First-principles data

- Au12AgZn3 in P4/mmm, Va_Au^0 (site 2 of 5), supercell size: 32 atoms: r2SCAN density of states within about 0.4 eV of the Fermi level 0.272 states/eV per atom